At the PBEsol level, SrLa in P-6m2 shows a cell length a of 3.853 angstrom, a c lattice constant of 6.438 angstrom, a crystal density of 4.544 g/cm³, an average nearest-neighbor distance of 3.853 angstrom and a shortest interatomic distance d_min of 3.853 angstrom.